Crystal	Space group	Theory	Calculated bandgap energy [eV]
AgLiS4Tl2	I-4, No. 82	HSE06	1.3